First-principles data

reaction C2HF5(g) + e⁻ → CHF2CF2(g) + F⁻(g), parent molecule: pentafluoroethane | PBE0-D3(BJ)//ωB97X-D3(BJ) (remark: not checked against measurements) | thermochemical threshold E_th(0 K) 1.99 eV
the gas-phase ion-pair formation e⁻ + Mn(EtCp) → Mn⁺ + EtCp⁻ + e⁻ | r2SCAN-D4//ωB97X-D3(BJ) (remark: not checked against measurements) | thermochemical threshold E_th(0 K) 8.14 eV
gas-phase dissociative ionization e⁻ + SiH3(SiMe3) → SiH3⁺ + SiMe3 + 2 e⁻ | CCSD(T)//ωB97X-D3(BJ) (remark: not checked against measurements) | thermochemical threshold E_th(0 K) 11.44 eV
dissociative electron capture by gaseous CoCl2(OH) to give CoCl(OH)⁻ and atomic chlorine | CCSD(T)//ωB97X-D3(BJ) (remark: not checked against measurements; spin-contaminated) | thermochemical threshold E_th(0 K) 0.18 eV